Computed values

three-pulse thermal ALD process for Mo5Si3 with Mo(CO)6 first, SiCl4 second and H2 third on Si-terminated Mo5Si3(110), doses: 10 Pa for 2 s then 100 Pa for 10 s then 100 Pa for 10 s, with 5 s purges
functional: a mean-field microkinetic model on optB88-vdW//rev-vdW-DF2 (worse than guessing on published processes)
remark: this model missed its lab check; growth from the precursor alone may be false; the model has no sink for the precursor's carbon, so any that stays limits growth; unlimited, CVD-like growth from an endless supply of gas, off the film's composition
net Mo gain per ALD cycle at a substrate temperature of 400 °C: 0.99 atoms/nm²
net Si gain per ALD cycle at a substrate temperature of 400 °C: 0.14 atoms/nm²